Computed values

Ag$_3$YTe$_3$ in R$\bar{3}$
functional: r2SCAN+rVV10
average volume per atom: 27 A^3/atom

CrBe$_{15}$S$_{16}$ in R3m
functional: r²SCAN
theoretical density: 2.44 g/cc
ΔE vs. competing phases: 44 meV/atom
atomisation energy per atom: 4.52 eV atom⁻¹

BeIn16Ge7Te32 in I-4
functional: GGA-PBEsol
net magnetic moment μ: 0.0 μ_B/atom

hexagonal WC in P-6m2, dilute B solute
functional: r²SCAN
E$_{sol}$(B_C): 0.39 eV
solution energy of B on the C site at saturation: 1.15 eV
B_C defect relaxation volume ΔV$_{rel}$: 1.8 Å^3